Simulation summary

According to RPBE, CSi3 (P3m1, No. 156) (remark: doubtful: it includes the strain energy of another functional's geometry) has a formation energy per atom of 0.29 eV/atom.
At the r2SCAN meta-GGA level, the (100) surface of Nb4Ta2C3 (C2/m) (8.1 Å film) shows an electron work function of 3.65 eV.